Simulation summary

Within r²SCAN+U, FePtInO5 (P21, No. 4) is found to have a volume per atom of 11.3 Å³ per atom.

The (110) surface of DyPtAu (I4mm, No. 107) was studied in DFT-r2SCAN, where its E_surf equals 1.01 J m⁻².